Calculated properties

W [Pm-3n], interstitial Br diffusion, highest-lying saddle configuration for diffusion in 3D, bromine neighboured by 5 W, host tungsten dislodged from lattice sites / r2SCAN / q_Bader(Br) -0.83 e / Br Bader volume 14.9 Å³
clean (-111) face of ZrO2 in the monoclinic phase, Br atom (bonded to O and Zr of the surface) of reacted Br2 (split into Br (on Zr) and Br (on O and Zr)), surface concentration Γ = 0.75 nm⁻² / r2SCAN on r2SCAN+rVV10 geometries (remark: other products may be lower; less sure, as electrons probably drifted into a level that the hole pulls down) / net Bader charge of the core-ionized bromine atom, core-hole charge included 0.58 e / number of electrons gained by the adsorbate on core-hole formation from Bader analysis, which overestimates the charge transfer 0.51